First-principles data

crystal  symmetry  case  observed  method  remark  result
KIrF6  R-3, No. 148  -  -  derived from the RPA on formation and cohesion (on r²SCAN's orbitals)  -  formation energy per F atom by the RPA -2.54 eV
Y2OsGa3  P6_3/mmc, No. 194  -  -  r2SCAN  -  shear modulus 67 GPa; Young's modulus 168 GPa
Pb2TeO5  C2/c  -  density = 8.806 g/cm³ (ottoite, calculated from X-ray cell)  r²SCAN+rVV10  -  density 8.87 g/cm³; energy above competing phases -33 meV/atom; cohesive energy 4.17 eV/atom
LiCu2TaSe4  P-42m, No. 111  -  -  r²SCAN+rVV10  -  density 5.42 g/cm³; energy above competing phases 20 meV/atom; cohesive energy 4.36 eV/atom
Mg3Se2S  Cc  (33-1) surface  -  r²SCAN+rVV10  -  surface energy 0.68 J/m2
Fe5Ga3  Cmmm, No. 65  -  -  r²SCAN+DMFT at 600 K with a fixed double counting, paramagnetic  -  paramagnet's gap by DMFT 0.0 eV; largest instantaneous local moment along one axis by DMFT 2.39 μB; paramagnet's largest lasting local moment along one axis by DMFT 1.96 μB
Zr2Si  I4/mcm, No. 140  (332) surface plane  -  r2SCAN  -  work function 3.91 eV
Ni5O4(AsO4)2  C2/m, No. 12  -  -  r²SCAN, by a search for non-collinear orders  -  net moment with spins free to turn 0.00 μB per formula unit
SmGaGe  P3m1, No. 156  -  -  r2SCAN  4f levels left out  theoretical band gap 0.00 eV
HfV2O6  Pbcn, No. 60  double counting: following, bands: pbesol, kelvin: 600  -  PBEsol+DMFT at 600 K  -  magnetic ions' share of the states at the poorer edge of the gap by DMFT, taken as 0 if there is no gap or a wide band sets it 0.00 %
VNiAl  P4mm, No. 99  -  -  r2SCAN  -  volume 12.7 Å³/atom
Ba3SiI2  Fddd, No. 70  -  -  r²SCAN+rVV10  -  energy of formation -1.34 eV/atom
Co8Ni  I4/mmm, No. 139  -  -  r²SCAN+rVV10  -  density 9.14 g/cm³; energy above competing phases 19 meV/atom; cohesive energy 4.97 eV/atom; states at Fermi level 0.76 per eV per atom
W2C  Pbcn, No. 60  -  -  r2SCAN  -  centre of the filled W d states -3.98 eV
RbMg4As3  P4/mmm, No. 123  -  -  r2SCAN  -  bulk modulus 29 GPa
FeSi  P6/mmm  -  FeSi (cubic, P213): formation enthalpy = -80.4 kJ/mol  r2SCAN  -  energy of formation -0.15 eV/atom
NaCaYCdF8  I-4m2  -  -  HSE06  -  theoretical least direct gap 7.55 eV
Sc5AsSe4  Immm, No. 71  -  -  the RPA on the bulk modulus (on r²SCAN's orbitals)  -  bulk modulus by the RPA 87.6 GPa
TlSc4S3  P6_3/mmc, No. 194  -  -  the RPA on formation and cohesion (on r²SCAN's orbitals)  -  cohesive energy by the RPA 4.89 eV per atom; formation energy by the RPA -1.62 eV per atom
Tl4SeI2  Pbam, No. 55  -  -  derived from DFT (r²SCAN)  -  band gap of the r2SCAN run from which G0W0 starts 1.12 eV
orthorhombic bixbyite Mn2O3  -  -  -  r²SCAN+U  -  net moment 1.60 μB/atom
Sr2TeCl2  P-3m1  -  -  r2SCAN  -  shear modulus 18 GPa; Young's modulus 45 GPa
Sr6ScAl(BO3)6  R-3, No. 148  -  -  r2SCAN  -  bulk modulus 99 GPa
GaOF  Pnma, No. 62  -  -  G0W0 with the Bethe-Salpeter equation (from r²SCAN)  -  theoretical optical gap by G0W0 and the Bethe-Salpeter equation 5.77 eV; energy of the lowest direct exciton by G0W0 and the Bethe-Salpeter equation 5.77 eV; theoretical binding energy of the exciton that the optical gap counts 0.51 eV